Computed values

Crystal, Case, Method, Remark, Result
Cl_O defect in melt-quenched amorphous InGaZnO4 (quench rate: 3 K/ps), "at the position of a host O atom formerly bound to Ga (1.89 Å), Ga (1.89 Å) and Ga (1.92 Å)", HSE06 (relaxed in HSE06), a learned potential made the glass; not checked against measurements; one site in one model; includes a lasting rearrangement of the glass, transition level below conduction band (+1/-1) -0.76 eV
fluorine-on-oxygen substitutional defect in amorphous indium-gallium-zinc oxide (In:Ga:Zn molar ratio of 3:2:1), "per-site values, averaged", r2SCAN meta-GGA, "a learned potential made the glass; not checked against measurements; some of its traps are shallow in r2SCAN, and may ionise in a larger cell", transition level below conduction band (+1/-1) -1.02 eV
"missing oxygen atom in amorphous In-Ga-Zn oxide with In, Ga and Zn in the atomic ratio 2:1:3", "N = 162 atoms, sample 7", HSE06 hybrid DFT, a learned potential made the glass; not checked against measurements; the RPA puts such levels lower in energy, "transition level below conduction band (+2/0, between each charge's most stable site) -0.21 eV"
F on O's site in amorphous In-Ga-Zn oxide (In:Ga:Zn = 4:1:1), "at an O site originally bonded to In at 2.05 Å, In at 2.18 Å, In at 2.26 Å, In at 2.46 Å", r2SCAN meta-GGA, a learned potential made the glass; not checked against measurements; one site in one model; in a larger cell the conduction band may take its electrons, transition level below conduction band (+1/-1) -1.24 eV
substitutional nitrogen impurity (N_O) in an amorphous oxide of Ga and Zn in the atomic ratio 1:1, "on a fourfold-coordinated O site with Ga (1.92, 1.96 Å) and Zn (2.00, 2.21 Å) neighbors in the defect-free host", DD-PBE0, "a learned potential made the glass; not checked against measurements, and a related check on crystals missed; one site in one model", transition level below conduction band (+1/-1) 2.39 eV; transition level above valence band (+1/-1) 1.80 eV
interstitial O in amorphous Ga-Zn oxide (Ga:Zn = 5:1), "at a site where it rests at charge 0 as a peroxide ion, with O bonded to Ga at 1.93 Å, Ga at 1.95 Å, and O bonded to Ga at 2.02 Å, Ga at 2.04 Å", HISS, "a learned potential made the glass; not checked against measurements, and a related check on crystals missed; one site in one model; includes a lasting rearrangement of the glass", transition level below conduction band (0/-2) 2.25 eV; transition level above valence band (0/-2) 2.00 eV
a-In-Ga-Zn-O (In:Ga:Zn = 1:3:2) containing an O_i defect, "site relaxing to a peroxide at q = 0, with O–Ga = 1.87 Å and O–Zn = 2.07 Å on one O, O–In = 2.19 and 2.25 Å on the other", DD-PBE0, "a learned potential made the glass; not checked against measurements, and a related check on crystals missed; one site in one model", transition level below conduction band (0/-2) 1.72 eV; transition level above valence band (0/-2) 2.18 eV
fluorine-on-oxygen substitutional defect in amorphous indium-gallium-zinc oxide (In:Ga:Zn molar ratio of 10:1:1), "parent site O, CN = 3: Ga (1.87 Å), In (2.19 Å), In (2.31 Å)", DD-PBE0, a learned potential made the glass; not checked against measurements; one site in one model; includes a lasting rearrangement of the glass, transition level below conduction band (+1/-1) -1.13 eV
a-In-Ga-Zn-O (In:Ga:Zn = 3:1:1) containing an H_i defect, "N = 168 atoms, sample 8", HSE06 (relaxed in HSE06), a learned potential made the glass; not checked against measurements; the RPA puts such levels lower in energy, "transition level below conduction band (+1/-1, between each charge's most stable site, counting only the hydride at -1) -1.26 eV; transition level below conduction band (+1/-1, between each charge's most stable site) -0.86 eV"
O-vacancy defect in amorphous In2O3, "N = 180 atoms, sample 6", r2SCAN meta-GGA, a learned potential made the glass; not checked against measurements; the RPA puts such levels lower in energy; corrected for the glass's own relaxation; the neutral vacancy may ionise in a larger cell, "transition level below conduction band (+2/0, between each charge's most stable site) -0.71 eV"
a-In-Ga-Zn-O (In:Ga:Zn = 2:1:1) containing an H_i defect, sample average, HSE06 hybrid DFT, "a learned potential made the glass; not checked against measurements; the RPA puts such levels lower in energy; some of its traps are shallow in r2SCAN, and may ionise in a larger cell", "transition level below conduction band (+1/-1, between each charge's most stable site) -0.68 eV"
N on O's site in amorphous In-Ga-Zn oxide (In:Ga:Zn = 1:2:1), "at an O site originally bonded to Zn at 1.99 Å, In at 2.16 Å, Ga at 2.18 Å, In at 2.23 Å", HSE06 (relaxed in HSE06), "a learned potential made the glass; not checked against measurements, and a related check on crystals missed; one site in one model", transition level below conduction band (+1/0) 2.06 eV; transition level below conduction band (0/-1) 0.63 eV; transition level above valence band (+1/-1) 1.42 eV; transition level above valence band (+1/0) 0.71 eV; transition level above valence band (0/-1) 2.13 eV